- corundum-type Ga₂O₃: hybrid DFT (HSE06) calculated band gap 4.56 eV; vs expt.: band gap = 5.1 eV (α, corundum)
- zinc blende InSb: hybrid DFT (HSE06) calculated band gap 0.34 eV; vs expt.: band gap = 0.17 eV (sphalerite, 300 K, direct)